First-principles data

Crystal; Symmetry; System; Method; Remark; Result
Sc4NiSb4; P-43m; -; r2SCAN meta-GGA; -; theoretical band gap 0.00 eV
B5C2N5; P2/c; -; r2SCAN meta-GGA; -; average volume per atom 9.4 Å3/atom
Ag3TaO4; I-43m; (211) surface; r2SCAN meta-GGA; perhaps lowered by a distortion; E_surf 0.63 J m-2
Cu2TiO3; C2/m; -; r2SCAN meta-GGA; -; bulk modulus K 102 GPa
2H β-GaSe; -; -; the study of doping limits (r2SCAN+rVV10, against HSE06's band edges); -; p-type pinning energy relative to the VBM -0.80 eV
AgTiO2F; I4/mcm; -; r2SCAN meta-GGA; -; ΔEf -2.38 eV/atom
monoclinic YMgAlGeO6; C2/c, No. 15; -; an optimally tuned hybrid with spin-orbit coupling; -; theoretical band gap 6.82 eV
orthorhombic Zn2Ta2Mo3N8; Cmcm, No. 63; -; r2SCAN meta-GGA; -; ΔEf -0.74 eV/atom
Mo2Re3O2N8H5; Cm; scheme: MBD-FI, parts: layers; HSE06+TS (on r2SCAN+rVV10's structures); -; exfoliation energy from HSE06 with the Tkatchenko–Scheffler correction 141.3 meV/Å²
trigonal PbGaF7; P3_121, No. 152; Ag in an interstitial position; r2SCAN meta-GGA; -; "Ag binding energy (one added atom) 1.09 eV; ΔV_rel(Ag_i) 48.7 Å^3; net cell magnetic moment change ΔM for one added Ag atom 1 Bohr magnetons"
rhombohedral Sm9Si2As8; R-3m, No. 166; -; r2SCAN meta-GGA; -; average volume per atom 25.2 Å3/atom
Ca2TeSe; R-3m; -; the study of doping limits (r2SCAN+rVV10, against HSE06's band edges); -; "p-type pinning energy relative to the VBM -0.62 eV; n-type doping limit (E_CBM − EF) -1.15 eV; max(n-type doping limit below CBM, p-type doping limit above VBM) -0.62 eV"